DFT results

compound	space group	system	functional	remark	result
clean Ru(0001)	-	(cyclopentadienyl)tris(dimethylamido)hafnium adsorbed on a full inhibitor layer of pivalic acid (bound by tBuCOOH → C5H9O2* + ½ H2; 3.8 per nm²), 1.57 nm² periodic slab model	transition-state theory on optB88-vdW//r²SCAN+rVV10	not checked against measurements; with estimated vibrations	decadic logarithm of the molecular desorption rate constant in s⁻¹ at 150 °C 10.6; decadic logarithm of the molecular desorption rate constant in s⁻¹ at 250 °C 12.2
HfSi<sub>2</sub>	Cmcm, orthorhombic	randomly distributed substitutional Hf on Si sites, 9% of Si sites, equivalent to 5.9 per 100 total lattice sites, no thermal vibrations, isotropic average	LDA + Kubo-Greenwood on PBEsol geometries	not checked against measurements; many defects may have changed form on relaxing; a cell changed shape, which a film might not allow	residual electrical resistivity 171 μΩ·cm; ρ<sub>res</sub>/c (c = defect concentration) 29 μΩ cm per % of sites